Calculated properties

r²SCAN run on HfScB4 (P6/mmm), superlattice period 2 + 2 (remark: doubtful) finished: electron-phonon mass enhancement parameter λ = 0.315
r²SCAN run on ordered Hf0.5Zr0.5B2 (Pmma), superlattice period 2 + 2 finished: electron-phonon mass enhancement parameter λ = 0.130, electronic mean free path at T = 300 K = 45.94 nm
PBEsol run on vanadium monophosphide (Pnma) (remark: doubtful) finished: electron-phonon mass enhancement parameter λ = 0.241, electronic mean free path at T = 300 K = 6.027 nm
r²SCAN run on Nb2InB2 (Cmmm) finished: electron-phonon mass enhancement parameter λ = 0.900, electronic mean free path at T = 300 K = 3.134 nm
PBEsol run on WRu3 (Pm-3m) finished: electron-phonon mass enhancement parameter λ = 0.632, electronic mean free path at T = 300 K = 7.205 nm
PBEsol run on Hf2VCN2 (Cm), with the lattice vectors of Nb2VCN2 (remark: doubtful) finished: electron-phonon mass enhancement parameter λ = 1.124, electronic mean free path at T = 300 K = 1.205 nm
r²SCAN run on SrMg5 (F-43m) finished: electron-phonon mass enhancement parameter λ = 0.344, electronic mean free path at T = 300 K = 10.70 nm
r²SCAN run on Sr2Pt2In (Immm) finished: electron-phonon mass enhancement parameter λ = 0.397, electronic mean free path at T = 300 K = 7.543 nm
r²SCAN run on CaAg3Ga2 (Cmmm) finished: electron-phonon mass enhancement parameter λ = 0.572, electronic mean free path at T = 300 K = 8.018 nm
PBEsol run on Ti2Rh6B (Fm-3m) finished: electron-phonon mass enhancement parameter λ = 0.286, electronic mean free path at T = 300 K = 7.700 nm
r²SCAN run on VMoIrCu (Pmmm) finished: electron-phonon mass enhancement parameter λ = 0.501, electronic mean free path at T = 300 K = 5.974 nm
r²SCAN run on Zr2AgAl3 (R-3m) (remark: doubtful: two programs disagree under PBEsol) finished: electron-phonon mass enhancement parameter λ = 0.261
PBEsol run on CuAg (Fd-3m), with the lattice vectors of PdAg finished: electron-phonon mass enhancement parameter λ = 0.310, electronic mean free path at T = 300 K = 17.91 nm
r²SCAN run on niobium(II) oxide (Pm-3m) finished: electron-phonon mass enhancement parameter λ = 0.521, electronic mean free path at T = 300 K = 8.184 nm
r²SCAN run on V4ZnAlC2 (P-6m2) (remark: doubtful: the k-mesh, or the interpolation on it, may be too coarse) finished: electron-phonon mass enhancement parameter λ = 0.464
PBEsol run on BaGa (Imma) finished: electron-phonon mass enhancement parameter λ = 0.703, electronic mean free path at T = 300 K = 2.683 nm
r²SCAN run on WTiSi2 (P21/m) finished: electron-phonon mass enhancement parameter λ = 0.544, electronic mean free path at T = 300 K = 3.681 nm
PBEsol run on Ca3InO (Pm-3m), 4 GPa finished: electron-phonon mass enhancement parameter λ = 0.425, electronic mean free path at T = 300 K = 4.562 nm
r²SCAN run on SrCa3Cu (Pm-3m), with the lattice vectors of SrCa3Pt finished: electron-phonon mass enhancement parameter λ = 0.200, electronic mean free path at T = 300 K = 12.44 nm
PBEsol run on Zr2NbCN (C2) finished: electron-phonon mass enhancement parameter λ = 0.275, electronic mean free path at T = 300 K = 6.888 nm
PBEsol run on RuRhAl2 (Fm-3m) finished: electron-phonon mass enhancement parameter λ = 0.113, electronic mean free path at T = 300 K = 39.76 nm
r²SCAN run on Zr2RuRh (Fm-3m) finished: electron-phonon mass enhancement parameter λ = 0.680, electronic mean free path at T = 300 K = 3.871 nm
r²SCAN run on IrRh3 (Pmmm) finished: electron-phonon mass enhancement parameter λ = 0.422, electronic mean free path at T = 300 K = 6.804 nm
r²SCAN run on LuZn2In (Fm-3m) finished: electron-phonon mass enhancement parameter λ = 0.283, electronic mean free path at T = 300 K = 12.87 nm
PBEsol run on HfTa3CN3 (Pm-3m) (remark: doubtful) finished: electron-phonon mass enhancement parameter λ = 2.083, electronic mean free path at T = 300 K = 1.805 nm
r²SCAN run on VNb5N3 (Cm) finished: electron-phonon mass enhancement parameter λ = 0.454, electronic mean free path at T = 300 K = 4.468 nm
PBEsol run on LuAlSi (Cmcm) finished: electron-phonon mass enhancement parameter λ = 0.270, electronic mean free path at T = 300 K = 13.05 nm
r²SCAN run on ScTi3 (Cmcm) finished: electron-phonon mass enhancement parameter λ = 0.369, electronic mean free path at T = 300 K = 3.637 nm
r²SCAN run on WRuAg2 (Ama2) (remark: doubtful) finished: electron-phonon mass enhancement parameter λ = 0.366, electronic mean free path at T = 300 K = 4.547 nm
PBEsol run on CaYAgIn (F-43m) (remark: doubtful: two programs disagree under PBEsol) finished: electron-phonon mass enhancement parameter λ = 0.505
PBEsol run on CsCl-type ruthenium monoaluminide finished: electron-phonon mass enhancement parameter λ = 0.358, electronic mean free path at T = 300 K = 9.000 nm
r²SCAN run on Nb3Al5 (Cmmm) finished: electron-phonon mass enhancement parameter λ = 0.347, electronic mean free path at T = 300 K = 8.784 nm